- ZrVSi2O7 (C2): DFT-LDA (remark: doubtful) hole mass (harmonic mean over directions) 9.257 m_e
- Mg$_{2}$CdZnSe$_{2}$S$_{2}$ (Cm, #8): DFT (PBEsol) (remark: doubtful) hole mass (harmonic mean over directions) 0.521 m_e
- LiAgPbF$_{6}$ (P312, #149): HSE06 hybrid DFT (remark: doubtful) hole mass (harmonic mean over directions) 5.323 m_e
- Al3GaN3P (Cm): r2SCAN meta-GGA (remark: doubtful) hole mass (harmonic mean over directions) 0.418 m_e
- NaHTe (C2, #5): WC (remark: doubtful) hole mass (harmonic mean over directions) 1.101 m_e
- Al$_{2}$SSe$_{2}$ (I4$_{1}$md, #109): DFT (PBEsol) hole mass (harmonic mean over directions) 0.483 m_e, shear modulus (Hill average) 12.62 GPa, Young's modulus (Hill average) 32.85 GPa, elastic constant C11 74.12 GPa, elastic constant C12 13.01 GPa
- RaSnO$_{3}$ (Pm$\bar{3}$m, #221): r2SCAN meta-GGA (remark: doubtful: two programs disagree under PBEsol) hole mass (harmonic mean over directions) 1.105 m_e
- KCP (Cc, #9): TM (remark: doubtful) hole mass (harmonic mean over directions) 5.156 m_e
- B2Al2NAs3 (C2): HISS hole mass (harmonic mean over directions) 0.288 m_e
- CsGaTe$_{2}$ (C2, #5): TASK hole mass (harmonic mean over directions) 0.953 m_e
- Sr$_{4}$Sb$_{2}$O (I4mm, #107): PBEsol+D3 (remark: doubtful) hole mass (harmonic mean over directions) 0.275 m_e, shear modulus (Hill average) 30.64 GPa, Young's modulus (Hill average) 75.94 GPa, elastic constant C11 104.8 GPa, elastic constant C12 23.57 GPa
- In4P2AsSb (P-4m2): r2SCAN meta-GGA (remark: doubtful: the gap is so narrow that the bands may be inverted) hole mass (harmonic mean over directions) 0.059 m_e